Q: What does HSE06 give for the Ir(Si) defect in 4H-carborundum (on the hexagonal site of Si, net spin 0 μB at charge +1 and 1 μB at charge 0)?
A: The mass-weighted displacement ΔQ between the charge states (+1/0) is 0.70 amu^½ Å and the largest displacement of an atom between the charge states (+1/0) is 0.08 Å.

Task: estimate the HSE06 on r2SCAN geometries result for an O atom (neighbours Ga at 1.83 Å (which has 3 O), Zn at 1.99 Å (4 O), In at 2.11 Å (5 O); 2.91 Å from the defect) at an O vacancy (charge +1; the missing O was bonded to 1 In, 1 Ga and 2 Zn; nearest metals Ga at 1.9 Å, Zn at 2.0 Å, Zn at 2.3 Å, In at 2.5 Å and Zn at 3.0 Å) in amorphous InGaZnO4 (cooled at 3 K/ps) (remark: not checked against measurements; a learned potential made the glass; this form is never the stable one in HSE06).
Answer: isotropic ¹⁷O hyperfine coupling -63.1 MHz, principal ¹⁷O hyperfine value (smallest in size) -49.0 MHz, principal ¹⁷O hyperfine value (middle in size) -49.7 MHz and principal ¹⁷O hyperfine value (largest in size) -90.6 MHz

Q: What does CCSD(T)//ωB97X-D3(BJ) give for the silyl-transfer reaction WF6 + SiH4 → W(SiH3)F5 + HF in the gas phase (remark: not checked against measurements; its basis overbinds saddles with such heavy atoms, so the barrier is probably too low)?
A: The activation enthalpy at 298 K (from separated reactants, singlet path) is 217.9 kJ/mol.

Q: What does ωB97M-V/SMD//B3LYP-D4 with no outer waters give for [Ti(C8H5O4)(OH)3(H2O)2](aq) (distorted octahedral, singlet, ligand bound by 1 carboxyl O, protonated at carboxyl O; ligand, in any protonation state: phthalate)?
A: The intrinsic atomic orbital charge on Ti is 1.49 e, the intrinsic atomic orbital charge on the phthalate ligand is -0.59 e, the mean intrinsic atomic orbital charge per water ligand is 0.13 e, the mean intrinsic atomic orbital charge per hydroxide ligand is -0.38 e and the intrinsic atomic orbital charge on the most positive H is 0.432 e.

Q: What does PBEsol ΔSCF on r2SCAN+rVV10 geometries give for an O atom (in C8H10O2Ru; bonded to C, and to 2 W of the surface) of reacted tricarbonyl(2,3-dimethylbutadiene)ruthenium (split into C8H10O2Ru (on W) and CO (on W)) on bare W(110) (coverage 0.88 per nm²) (remark: its lab check passed, but had no case like this; other products may be lower)?
A: The core-level O 1s binding energy (from the Fermi level, calibrated to one measured line) is 531.49 eV.

Q: What does ωB97X-D3(BJ) give for gaseous SiEt⁺ (singlet, cation of: ethylsilicon)?
A: The Hirshfeld charge on the Si atom is 0.72 e and the Hirshfeld charge on the ethyl ligand is 0.28 e.

Task: estimate the rev-vdW-DF2//r2SCAN+rVV10 result for the reaction O-H* + MoOCl4 → O-MoOCl3* + HCl at a full inhibitor layer of butylphosphonic acid (bound by BuPO3H2 + OH* → PC4H10O3* + H2O; 3.4 per nm²) on amorphous SiO2 with 4.1 OH/nm² (1.45 nm² cell) (remark: not checked against measurements; one patch of a glass that a learned potential made; the slab has a lower form).
Answer: reaction energy (from the separated reactants to the separated products) 1.14 eV

Task: estimate the r2SCAN+rVV10 result for the reaction Si-Si + H2O → Si-OH + H-Si of one molecule with one Si-Si bond in a-SiC:H with 42 at.% H (modeled as Si40C44H60) (at one 2.39 Å bond picked for a low transition state, with the attacked Si bonded to 2 C and 2 Si, and the leaving Si to 1 H, 2 C and 1 Si at angles of 98°, 116° and 116° to the bond) (remark: barely checked against measurements; the glass is a bond-switching model; probably about 0.2 eV too low, to judge by coupled cluster on molecules).
Answer: transition-state energy (relative to the free gas and the empty glass) 1.31 eV and activation barrier (from the molecule's lowest state beside the bond) 1.50 eV

Task: estimate the HISS result for F on O's site in amorphous In-Ga-Zn oxide (In:Ga:Zn = 3:2:1) (at an O site originally bonded to Ga at 1.98 Å, Ga at 2.11 Å, In at 2.12 Å, In at 2.19 Å) (remark: a learned potential made the glass; not checked against measurements; one site in one model; in a larger cell the conduction band may take its electrons).
Answer: transition level below conduction band (+1/-1) -0.77 eV

Q: What does scalar-relativistic CCSD(T) give for an isolated system of one neutral strontium atom and one neutral iodine atom (lowest electronic state found, classical scattering by the repulsive part of the potential, by centre-of-mass energy) (remark: not checked against measurements)?
A: The momentum-transfer cross section (at 100 eV) is 6.01 Å², the momentum-transfer cross section (at 300 eV) is 3.57 Å², the momentum-transfer cross section (at 1000 eV) is 1.90 Å² and the momentum-transfer cross section (at 3000 eV) is 1.00 Å².

Task: estimate the r2SCAN + transition-state theory with a kT/h prefactor result for an N(Si)2 dangling-bond defect near the Si(001)/Si3N4 interface (0.5 Å into the amorphous Si3N4 from interface 2, total charge 0, reaction: N• + H2 → N-H + H) (remark: one path at one site in one model; the released atom ends up bonded, not free; a carrier stays in the bands, so the reacting atoms have another charge; not checked against measurements).
Answer: log10 of the zero-point-corrected forward rate per second (at 125 °C) 10.7, log10 of the zero-point-corrected forward rate per second (at 400 °C) 11.9, log10 of the zero-point-corrected reverse rate per second (at 125 °C) -5.8 and log10 of the zero-point-corrected reverse rate per second (at 400 °C) 2.1

Task: estimate the HSE06 on r2SCAN geometries result for an In atom (with a share of the trapped electrons; neighbours O at 2.10, 2.12, 2.13, 2.28 and 2.44 Å; nearest metal In at 3.20 Å; 2.17 Å from the defect) at an O vacancy (charge 0; the missing O was bonded to 2 In and 2 Zn; nearest metals In at 1.8 Å, In at 2.2 Å, Zn at 2.4 Å, Zn at 3.0 Å and Zn at 3.4 Å) in amorphous mixed oxide of indium, gallium and zinc in the atomic proportions 1:1:4 (remark: such values missed their lab check, which had only other elements; a learned potential made the glass; it may ionize in a larger cell).
Answer: quadrupole coupling C_Q of ¹¹⁵In 235 MHz and field-gradient asymmetry η 0.66

Task: estimate the RPBE on rescaled PBEsol geometries result for the Ag solute atom at the (111) surface of nickel (space group Fm-3m) (unreconstructed, with the B step (close-packed, with a triangular microfacet), on the vicinal (332) surface with terraces 11.3 Å wide, one Ag per 7.3 Å of step, with Ag attached to the step as an adatom).
Answer: magnetic moment of Ag 0.0 μB

Q: What does r2SCAN+rVV10 give for the reaction Ru(EtCp)2 → C14H17Ru* + H* (by C-H scission; Ru(EtCp)2 = bis(ethylcyclopentadienyl)ruthenium) at a full inhibitor layer of 1-octanethiol (bound by OctSH → C8H17S* + ½ H2; 6.1 per nm²), less one molecule per cell, on Cu (111), bare (1.48 nm² cell) (remark: not checked against measurements; a structure isn't fully relaxed; from a constrained structure, not a true saddle)?
A: The transition-state energy (relative to the separated reactants) is 3.24 eV, the activation barrier (from the adsorbed state) is 3.88 eV and the shift of the transition-state energy by the inhibitor (inhibited less uninhibited surface, each at its best site) is 3.28 eV.

Task: estimate the PBE0-D3(BJ) on r2SCAN+rVV10 geometries result for the reaction Al-O + H2O → Al-OH + H-O of one molecule with one Al-O bond in amorphous MgAl2O4 (at one 1.83 Å bond picked for a low transition state, with the attacked Al bonded to 4 O, and the leaving O to 3 Al at angles of 112° and 131° to the bond) (remark: the same calculation in r2SCAN+rVV10 missed its lab check on reaction energies; a learned potential made the glass; other bonds change too; the search is unsure in glasses with a metal; includes a lasting rearrangement of the glass).
Answer: reaction energy (from the free gas and the empty glass, negative if favourable) -0.53 eV

Task: estimate the r2SCAN+rVV10 result for the ligand transfer F* + Hacac → acac* + HF, which hands acac to a top Al atom (originally bonded to 6 F) on 6-coordinate surface site on α-AlF3(01-12) (1.92 nm² cell) (remark: not checked against measurements).
Answer: adsorption energy before reaction (negative if bound) -2.41 eV, reaction energy (from the separated reactants to the adsorbed products, before desorption) -2.38 eV and reaction energy (from the separated reactants to the separated products, in the surface's lowest form found) -1.25 eV